{"formula": "Ir(111), with a quarter layer of O in fcc hollows (2×2)", "case": "Si atom (in SiH; bonded to H, and to O and 2 Ir of the surface) of reacted SiH2 (split into SiH (on Ir and O) and H (on Ir)), coverage 0.98 per nm²", "xc": "r2SCAN+rVV10", "remark": "other products may be lower", "Si-H bond distance [Å]": 1.48, "distance from adsorbate Si to the bonded surface O atom [Å]": 1.62, "length of the shortest bond from silicon to surface iridium [Å]": 2.35, "distance from Si to the farthest surface Ir atom bonded to it [Å]": 2.42, "z − z(top heavy atom of the adsorbate-free surface) [Å]": 0.7}
{"formula": "β-Ga2O3", "sg": "C2/m", "case": "Si on Ga's site next to interstitial H, charge 0, at a 4-fold site of Ga, C1 symmetry", "xc": "HSE06 at r2SCAN's lattice", "Si–H bond length at the defect [Å]": 1.557}
{"formula": "bare (010) surface of NiSi (space group Pnma, b < a and b < c)", "case": "Si atom (in SiH; bonded to H, and to 4 Ni and Si of the surface) of reacted SiH2 (split into SiH (on Ni and Si) and H (on Ni)), coverage 0.89 per nm²", "xc": "r2SCAN+rVV10", "remark": "the thin slab distorts; the surface is metastable, as it has a lower form; other products may be lower", "Si-H bond distance [Å]": 1.49, "length of the shortest bond from silicon to surface nickel [Å]": 2.28, "distance from Si to the farthest surface Ni atom bonded to it [Å]": 2.41, "Si–Si(surface) bond distance [Å]": 2.48, "z − z(top heavy atom of the adsorbate-free surface) [Å]": 0.2}
{"formula": "silanol-terminated SiO2 (α-cristobalite, (101) face) with 4.9 single ≡Si–OH sites per nm²", "case": "Si atom (in C2H7Si; bonded to H and 2 C, and to O of the surface) of the adsorbed product of the step O-SiMe2(NMe2)* → O-SiHMe2* + MeN=CH2 (earlier: SiMe2(NMe2)2 binds at O-H and loses NMe2 as HNMe2), coverage 0.61 per nm²", "xc": "r2SCAN+rVV10", "remark": "the product may have lower forms", "Si-H bond distance [Å]": 1.49, "minimum Si–C bond length [Å]": 1.85, "longest Si–C bond length [Å]": 1.87, "distance from adsorbate Si to the bonded surface O atom [Å]": 1.64, "z − z(top heavy atom of the adsorbate-free surface) [Å]": 1.6}
{"formula": "Si-face 4H-SiC(0001) with 1 ML of H in on-top sites", "case": "surface Si atom (bonded to H and 2 C, and to O of the adsorbate; 0.3 Å above the adsorbate-free surface's top heavy atom) beside adsorbed atomic O, coverage 1.02 per nm²", "xc": "r2SCAN+rVV10", "remark": "at best metastable, as a reacted form is lower; a bond of the surface opens", "Si-H bond distance [Å]": 1.48, "Si-C bond distance [Å]": 1.84, "Si–O(ads) bond length [Å]": 1.61}
{"formula": "gaseous dichlorosilane (SiH2Cl2)", "case": "Si atom (bonded to 2 H and 2 Cl), isolated molecule", "xc": "r2SCAN+rVV10", "Si-H bond distance [Å]": 1.47, "Si-Cl bond distance [Å]": 2.04}
{"formula": "Si(100)-(2×1) with the dangling bond of every dimer atom saturated by one H", "case": "Si atom (in Cl2HSi; bonded to H and 2 Cl, and to Si of the surface) of the adsorbed product of the step Si-H* + SiHCl3 → Si-SiHCl2* + HCl, coverage 0.85 per nm²", "xc": "r2SCAN+rVV10", "remark": "the product may have lower forms", "Si-H bond distance [Å]": 1.48, "Si-Cl bond distance [Å]": 2.06, "Si–Si(surface) bond distance [Å]": 2.34, "z − z(top heavy atom of the adsorbate-free surface) [Å]": 2.2}
{"formula": "TiSi2(001) (Strukturbericht C54, clean surface)", "case": "surface Si atom (bonded to H, 2 Si and 4 Ti; level with the adsorbate-free surface's top heavy atom) beside reacted PH3 (split into PH2 (on Si and Ti) and H (on Si and Ti)), coverage 0.64 per nm²", "xc": "r2SCAN+rVV10", "remark": "the thin slab distorts; the surface is metastable, as it has a lower form; other products may be lower", "Si-H bond distance [Å]": 1.64, "minimum Si–Si bond length [Å]": 2.53, "maximum Si–Si bond length [Å]": 2.56, "minimum Si–Ti bond length [Å]": 2.61, "longest Si–Ti bond length [Å]": 2.95}
{"formula": "H/Si0.5Ge0.5(100)-(2×1) with two H per dimer, one on each atom", "case": "surface Si atom (bonded to H and 2 Ge, and to O of the adsorbate; 0.6 Å above the adsorbate-free surface's top heavy atom) beside reacted O2 (inserted into a surface Si-Si bond), coverage 0.82 per nm²", "xc": "r2SCAN+rVV10", "remark": "one random arrangement of the alloy; other products may be lower", "Si-H bond distance [Å]": 1.49, "minimum Si–Ge bond length [Å]": 2.41, "longest Si–Ge bond length [Å]": 2.42, "Si–O(ads) bond length [Å]": 1.68}
{"formula": "zinc-blende GaAs", "sg": "F-43m", "case": "Si on Ga's site next to interstitial H, charge 0, C3v symmetry", "xc": "PBEsol at r2SCAN's lattice", "length of the Si–H bond at the defect center in a supercell of 64 lattice sites with single-k-point sampling [Å]": 1.549}
{"formula": "hydroxylated α-Al2O3(0001), with 15.3 bridging OH per nm²", "case": "Si atom (in ClH2Si; bonded to 2 H and Cl, and to O of the surface) of the adsorbed product of the step O-H* + SiH2Cl2 → O-SiH2Cl* + HCl, coverage 0.73 per nm²", "xc": "r2SCAN+rVV10", "remark": "the product may have lower forms", "Si-H bond distance [Å]": 1.48, "Si-Cl bond distance [Å]": 2.09, "distance from adsorbate Si to the bonded surface O atom [Å]": 1.61, "z − z(top heavy atom of the adsorbate-free surface) [Å]": 1.7}
{"formula": "clean surface of InGaZnO4 in the amorphous phase", "case": "Si atom (in ClH2Si; bonded to 2 H and Cl, and to O of the surface) of reacted SiH2Cl2 (split into ClH2Si (on O and Zn) and Cl (on Ga)), coverage 0.86 per nm²", "xc": "r2SCAN+rVV10", "remark": "one small patch, and a learned potential made the glass; other products may be lower", "Si-H bond distance [Å]": 1.47, "Si-Cl bond distance [Å]": 2.18, "distance from adsorbate Si to the bonded surface O atom [Å]": 1.59, "z − z(top heavy atom of the adsorbate-free surface) [Å]": 1.5}
{"formula": "bare RuAl(110)", "case": "Si atom (bonded to H and 3 Cl) of intact adsorbed SiHCl3, coverage 1.00 per nm²", "xc": "r2SCAN+rVV10", "remark": "at best metastable, as a reacted form is lower", "Si-H bond distance [Å]": 1.47, "minimum Si–Cl bond length [Å]": 2.03, "longest Si–Cl bond length [Å]": 2.05, "z − z(top heavy atom of the adsorbate-free surface) [Å]": 3.3}
{"formula": "β-Si3N4(0001) termination carrying 6.0 NH2 + 6.0 NH per nm²", "case": "Si atom (in C2H7NSi; bonded to H and N, and to 2 N of the surface) of the adsorbed product of the step N-H* + N-SiH(NMe2)2* → (N)2SiH(NMe2)* + HNMe2 (earlier: SiH(NMe2)3 binds at N-H and loses NMe2 as HNMe2), coverage 0.67 per nm²", "xc": "r2SCAN+rVV10", "remark": "the product may have lower forms", "Si-H bond distance [Å]": 1.47, "Si-N bond distance [Å]": 1.73, "length of the shortest bond from silicon to surface nitrogen [Å]": 1.73, "distance from Si to the farthest surface N atom bonded to it [Å]": 1.78, "z − z(top heavy atom of the adsorbate-free surface) [Å]": 0.1}
{"formula": "clean NiAl(110) surface", "case": "Si atom (bonded to H and N, and to 2 Ni of the surface) of intact adsorbed SiH3(NMe2), coverage 1.08 per nm²", "xc": "r2SCAN+rVV10", "Si-H bond distance [Å]": 1.49, "Si-N bond distance [Å]": 1.83, "distance from adsorbate Si to the bonded surface Ni atom [Å]": 2.26, "z − z(top heavy atom of the adsorbate-free surface) [Å]": 1.8}
{"formula": "CuAu-I ordered InGaAs2", "sg": "P-4m2", "case": "Si on Ga's site next to interstitial H, In and Ga in alternate (001) planes (the real alloy is mostly random), charge 0, Cs symmetry", "xc": "HSE06 at r2SCAN's lattice", "length of the Si–H bond at the defect center in a supercell of 64 lattice sites with single-k-point sampling [Å]": 1.518}